Simulation summary

a C vacancy near the interface of SiO2 on 4H-SiC(1-100), 3.8 Å into the 4H-SiC from interface 2, at a site bonded to 4 Si by hybrid DFT (HSE06) (remark: one site in one model; this method missed its lab check) -> vertical +2 → +1 trap level referenced to the VBM of 4H-SiC 1.89 eV, lattice relaxation energy following the vertical +2 → +1 transition 0.49 eV, vertical +1 → +2 trap level referenced to the VBM of 4H-SiC 0.79 eV, lattice relaxation energy following the vertical +1 → +2 transition 0.61 eV, mass-weighted distortion ΔQ (+2/+1) 1.9 amu^½ Å